r²SCAN predicts that intermetallic Gd2NiCuIn in Amm2, no. 38 has a largest on-site spin moment (sphere-integrated) of 7.14 μ_B. r²SCAN predicts that MoCrIr2 in I4/mmm has a largest on-site spin moment (sphere-integrated) of 2.30 μ_B. r²SCAN+U gives CaVP2O7 in P21/c, no. 14 a largest on-site spin moment (sphere-integrated) of 2.27 μ_B and a stabilization energy of the best altermagnetic state over the best competing magnetic state of -4.4 meV per magnetic atom. r²SCAN gives Fe3GaC in R-3m a largest on-site spin moment (sphere-integrated) of 2.29 μ_B.